DFT results

| crystal | system | method | remark | Hill-averaged bulk modulus [GPa] | isotropic aggregate shear modulus, (GV + GR)/2 [GPa] |
|---|---|---|---|---|---|
| monoclinic Hf0.5Zr0.5O2 of space group P21/c doped with Al (3.12% of cation sites) and Sc (3.12% of cation sites), compensated by vacancies on 1.56% of O sites | stress-free, one quasi-random Hf15Zr15AlScO63 cell | r2SCAN+rVV10 | not checked against measurements | 189 | 97 |
| charge-compensated Gd-doped tetragonal Hf0.5Zr0.5O2 (P42/nmc) with Gd on 18.8% of cation sites and vacancies on 4.69% of O sites | stress-free, one quasi-random Hf13Zr13Gd6O61 cell | r2SCAN+rVV10 | not checked against measurements; the tetragonal cell is distorted, and is tetragonal only on average; nearer to cubic than to tetragonal | 207 | 86 |